Computed values

r2SCAN gives AlCrO3 in R-3 a ρ of 4.64 g/cm^3, an energy above the lowest-energy combination of other phases of 17 meV/atom and a cohesive energy of the solid of 5.98 eV per atom.